{"formula": "SrRhAs", "sg": "#109", "xc": "r2SCAN", "ω_p [eV]": 2.88, "r.m.s. Fermi speed [×10⁵ m/s]": 3.49, "product of resistivity and mean free path [×10⁻¹⁶ Ω m²]": 25.4, "lowest free-carrier plasma energy [eV]": 2.81, "maximum plasma energy ħω_p [eV]": 3.01, "best-axis ρλ [×10⁻¹⁶ Ω m²]": 21.7}
{"formula": "Ti8Ge2C3N3", "sg": "#164", "xc": "r2SCAN", "ω_p [eV]": 3.16, "r.m.s. Fermi speed [×10⁵ m/s]": 3.63, "product of resistivity and mean free path [×10⁻¹⁶ Ω m²]": 20.0, "lowest free-carrier plasma energy [eV]": 1.92, "maximum plasma energy ħω_p [eV]": 3.63, "best-axis ρλ [×10⁻¹⁶ Ω m²]": 15.7}
{"formula": "FePd6Bi", "sg": "#123", "xc": "r2SCAN", "ω_p [eV]": 2.36, "r.m.s. Fermi speed [×10⁵ m/s]": 3.12, "product of resistivity and mean free path [×10⁻¹⁶ Ω m²]": 30.6, "lowest free-carrier plasma energy [eV]": 2.11, "maximum plasma energy ħω_p [eV]": 2.48, "best-axis ρλ [×10⁻¹⁶ Ω m²]": 26.8}
{"formula": "YNiO3", "sg": "#185", "xc": "r2SCAN+U", "ω_p [eV]": 0.36, "r.m.s. Fermi speed [×10⁵ m/s]": 1.25, "product of resistivity and mean free path [×10⁻¹⁶ Ω m²]": 535, "lowest free-carrier plasma energy [eV]": 0.07, "maximum plasma energy ħω_p [eV]": 0.44, "best-axis ρλ [×10⁻¹⁶ Ω m²]": 365}
{"formula": "Ba2AgGe3", "sg": "#70", "xc": "r2SCAN", "ω_p [eV]": 0.20, "r.m.s. Fermi speed [×10⁵ m/s]": 1.27, "lowest free-carrier plasma energy [eV]": 0.15, "maximum plasma energy ħω_p [eV]": 0.23}
{"formula": "Sr3Ru2Sn7", "sg": "Cmmm", "xc": "r2SCAN", "ω_p [eV]": 3.15, "r.m.s. Fermi speed [×10⁵ m/s]": 4.12, "product of resistivity and mean free path [×10⁻¹⁶ Ω m²]": 21.7, "lowest free-carrier plasma energy [eV]": 2.12, "maximum plasma energy ħω_p [eV]": 3.57, "best-axis ρλ [×10⁻¹⁶ Ω m²]": 17.1}
{"formula": "Sr2Ca6Ni", "sg": "#225", "xc": "r2SCAN", "ω_p [eV]": 3.01, "r.m.s. Fermi speed [×10⁵ m/s]": 4.92, "product of resistivity and mean free path [×10⁻¹⁶ Ω m²]": 27.7, "spin polarisation of the current [%]": 7}
{"formula": "La5ZnSn3", "sg": "P63/mcm", "xc": "r2SCAN", "ω_p [eV]": 2.15, "r.m.s. Fermi speed [×10⁵ m/s]": 2.75, "product of resistivity and mean free path [×10⁻¹⁶ Ω m²]": 32.2, "lowest free-carrier plasma energy [eV]": 1.40, "maximum plasma energy ħω_p [eV]": 3.15, "best-axis ρλ [×10⁻¹⁶ Ω m²]": 15.9}
{"formula": "Na3AgGe", "sg": "Cmcm", "xc": "r2SCAN", "ω_p [eV]": 1.23, "r.m.s. Fermi speed [×10⁵ m/s]": 3.26, "product of resistivity and mean free path [×10⁻¹⁶ Ω m²]": 113, "lowest free-carrier plasma energy [eV]": 0.57, "maximum plasma energy ħω_p [eV]": 1.54, "best-axis ρλ [×10⁻¹⁶ Ω m²]": 73.1}
{"formula": "TaNb12Pt3", "sg": "Pmmm", "xc": "r2SCAN", "ω_p [eV]": 2.49, "r.m.s. Fermi speed [×10⁵ m/s]": 2.10, "product of resistivity and mean free path [×10⁻¹⁶ Ω m²]": 18.7, "lowest free-carrier plasma energy [eV]": 2.09, "maximum plasma energy ħω_p [eV]": 2.85, "best-axis ρλ [×10⁻¹⁶ Ω m²]": 15.1}
{"formula": "Pu", "sg": "#194", "xc": "r2SCAN", "ω_p [eV]": 2.16, "r.m.s. Fermi speed [×10⁵ m/s]": 1.44, "product of resistivity and mean free path [×10⁻¹⁶ Ω m²]": 17.5, "lowest free-carrier plasma energy [eV]": 1.92, "maximum plasma energy ħω_p [eV]": 2.58, "best-axis ρλ [×10⁻¹⁶ Ω m²]": 13.4}
{"formula": "CeCoAl", "sg": "C2/m", "xc": "r2SCAN", "ω_p [eV]": 1.84, "r.m.s. Fermi speed [×10⁵ m/s]": 1.91, "product of resistivity and mean free path [×10⁻¹⁶ Ω m²]": 30.3, "lowest free-carrier plasma energy [eV]": 1.65, "maximum plasma energy ħω_p [eV]": 2.14, "best-axis ρλ [×10⁻¹⁶ Ω m²]": 23.6}